DFT-PBEsol gives Ta2PtPd intermetallic (space group Cmmm) ((001) biaxial strain, ε = +1%) a volume of 16 Å^3/atom.